Computed values

We ran r²SCAN on Fe on Al's site at the Sb core of the 30° Shockley partial in AlSb (F-43m) (Burgers vector 1/6⟨112⟩, line along ⟨110⟩, glide plane (111), core structure: glide set, with its core atoms paired along the line, one defect per 17.5 Å of line) (remark: not checked against measurements) and found that its Fermi level above the bulk VBM at which the defect in the bulk changes between charge states 0 and -1 is 0.50 eV and its Fermi level above the bulk VBM at which the defect in the bulk changes between charge states -1 and -2 is 1.43 eV. When boron interstitial at the 90-degree Si-core basal-plane Shockley partial in SiC (P6_3mc, No. 186) (4H polytype, Burgers vector 1/3⟨1-100⟩, line along ⟨11-20⟩, glide plane (0001), core structure: glide set, with the single-period reconstruction, one defect per 12.3 Å of line) is calculated with HSE06 on r2SCAN geometries (remark: not checked against measurements), the Fermi level above the bulk VBM at which the defect in the bulk changes between charge states +1 and -1 is 2.61 eV.